Computed values

ordered Zr0.5Ti0.5Si2 (space group Amm2, #38), (010) face, 7.2 Å film
functional: DFT-PBEsol
γ_surf: 2.14 J/m²

As3BGaIn (space group P3m1, #156), (11-20) face, 7.8 Å film
functional: DFT-PBEsol
γ_surf: 0.35 J/m²

ZrTi4N5 (space group Immm), (001) surface, 7.6 Å film
functional: DFT-PBEsol
γ_surf: 2.98 J/m²

CsGaS2-mC16 (space group C2/c), (001) surface, 11.0 Å film
functional: DFT-r2SCAN
γ_surf: 0.44 J/m²

wurtzite BN, (11-20) face, 7.7 Å film
functional: non-SCC DFTB+LJ (tight binding)
γ_surf: 1.46 J/m²

vacancy-ordered double perovskite Rb2PdCl6 (space group Fm-3m), (111) surface, 5.7 Å film
functional: DFT-r2SCAN
γ_surf: 0.10 J/m²

NiWO4 (space group P2/c), (001) surface, 9.8 Å film
functional: PBE+U
remark: doubtful: it includes the strain energy of another functional's geometry
γ_surf: 1.15 J/m²

CuNa2O2 (space group Immm, #71), (010) face, 4.5 Å film
functional: RPBE
remark: doubtful
γ_surf: 0.64 J/m²

B2FeNi (space group P2_1/m, #11), (010) face, 10.6 Å film
functional: DFT-r2SCAN
remark: doubtful: it includes the strain energy of another functional's geometry
γ_surf: 3.12 J/m²

GaHf (space group P-6m2, #187), (11-20) face, 9.4 Å film
functional: PET-OMat-S (machine-learned potential)
γ_surf: 1.20 J/m²

GaBSb2 (space group R3m), (11-20) surface, 4.0 Å film
functional: DFT-r2SCAN
γ_surf: 0.43 J/m²

CuPt-ordered Ga0.5Al0.5As, (11-20) face, 6.0 Å film
functional: PET-OMAD-S (machine-learned potential)
γ_surf: 0.74 J/m²

Ge2Hf3 (space group P4/mbm, #127), (100) face, 10.6 Å film
functional: DFT-PBEsol
γ_surf: 2.38 J/m²

CCsNS (space group Pnma, #62), (100) face, 12.3 Å film
functional: DFT-PBEsol
remark: doubtful: it includes the strain energy of another functional's geometry
γ_surf: 0.11 J/m²

L12 Fe3Ni (space group Pm-3m, #221), (111) face, 10.0 Å film
functional: EAM (force field)
γ_surf: 1.62 J/m²

hcp Ag (space group P63/mmc), (0001) surface, 4.7 Å film
functional: DFT-PBEsol
γ_surf: 1.01 J/m²
lab value: Ag (phase not stated): mean surface energy = 1.12 J/m² (at melting point)

alpha-quartz O2Si, (0001) face, 10.9 Å film
functional: PBE+D3(BJ)
remark: doubtful: it includes the strain energy of another functional's geometry
γ_surf: 2.42 J/m²
lab value: O2Si (quartz, P3121): mean surface energy = 0.78 J/m² (powder)

Cd2HgSeTe2 (space group P3m1, #156), (11-20) face, 9.0 Å film
functional: DFT-r2SCAN
γ_surf: 0.21 J/m²

MnP-type NiSi (space group Pnma), (001) surface, 11.0 Å film
functional: DFT-PBE
remark: doubtful: it includes the strain energy of another functional's geometry
γ_surf: 2.04 J/m²

dhcp Al (space group P63/mmc), (10-10) surface, 9.9 Å film
functional: EAM (force field)
γ_surf: 0.96 J/m²
lab value: Al (Fm-3m): mean surface energy = 0.98 J/m² (solid-vapor surface)

Li2Mg (space group Cmcm, #63), (100) face, 7.3 Å film
functional: DFT-PBEsol
remark: doubtful: it includes the strain energy of another functional's geometry
γ_surf: 0.64 J/m²

AgBr2Cu (space group R3m, #160), (11-20) face, 6.3 Å film
functional: PET-OMat-S (machine-learned potential)
γ_surf: 0.00 J/m²

B5CLa (space group P4mm, #99), (110) face, 11.8 Å film
functional: DFT-PBE
γ_surf: 1.98 J/m²

GeIrNiSi (space group Pmm2, #25), (110) face, 6.8 Å film
functional: MACE-MPA-0 (machine-learned potential)
γ_surf: 0.84 J/m²